Computed values

At the DD-r²SCANH level, a neutral Pb interstitial in K2PbCr2O8 in R-3m (26-atom cell) (remark: doubtful) shows a theoretical widest gap in the density of states around EF of 1.804 eV.

According to HSE06, Ga2SiS in I-42d, no. 122 has a theoretical band gap Eg of 2.1 eV.